Computed values

At the PBEsol on HSE06 geometries level, an N vacancy with added F (charge 0; 0.6 Å into the Al0.25Ga0.75N from the interface at the Ga face (0001) of Al0.25Ga0.75N; nearest its centre are F at 0.0 Å, Al at 1.8 Å and Ga at 1.9 Å) in a stack of Al<sub>2</sub>O<sub>3</sub>/Al<sub>0.25</sub>Ga<sub>0.75</sub>N(0001) (remark: atoms' shifts narrowly missed their lab check; one small model of the interface; the glass has partly ordered) shows an initial-state N 1s core-electron binding energy shift (ΔCEBE) induced by the defect on one atom lying 2.7 Å from its centre, the higher in value of 2 classes at that radius of 0.10 eV, a defect-induced O 1s core-level binding-energy shift without final-state effects, for an individual atom 2.8 Å from the defect centre of -0.14 eV, a defect-induced Ga 2p core-level binding-energy shift without final-state effects, for an individual atom 2.8 Å from the defect centre of 0.08 eV, a defect-induced Ga 2p core-level binding-energy shift without final-state effects, for an individual atom 2.9 Å from the defect centre of -0.01 eV, a defect-induced Al 2p core-level binding-energy shift without final-state effects, for an individual atom 3.1 Å from the defect centre of -0.04 eV and a defect-induced O 1s core-level binding-energy shift without final-state effects, for an individual atom 3.2 Å from the defect centre of 0.04 eV.